tetragonal FeIr3 (I4/mmm, #139) | r2SCAN meta-GGA | electrons per atom (filled shells, Fe 3d) 6.5 | band centre from the Fermi level (filled shells, Fe 3d) -3.48 eV | electrons per atom (filled shells, Ir 5d) 7.9 | band centre from the Fermi level (filled shells, Ir 5d) -3.63 eV